| formula | symmetry | system | method | result |
|---|---|---|---|---|
| VSe₅ | Cmcm | ferromagnetic configuration | HSE06+D3(BJ) | computed band gap 0.0 eV |
| Bi₂Si₂O₇ | C2/m | +1% equibiaxial strain in (001) | LDA | hole mass (harmonic mean over directions) 0.865 m_e |